| Crystal | Space group | Functional | Cohesive energy per atom with spin-orbit coupling (SOC) [eV atom⁻¹] |
|---|---|---|---|
| Rh2IrPt9 | #123 | r2SCAN | 5.25 |